First-principles data

Formula  Space group  Method  Enthalpy of mixing ΔH_mix from the I4/mmm end members RbBrF and CsBrF [meV/atom]
Cs3RbBr4F4  Amm2  r²SCAN+D4  5.683